Computed values

crystal; space group; case; functional; result
Sc4Ir3Ag; R-3m; (11-20) surface, 6.8 Å film; PBEsol; γ_surf 1.67 J/m^2
NbMoSe₄; C2/m, #12; two-dimensional structure, thickness of 2 layers; mBEEF; WF 5.86 eV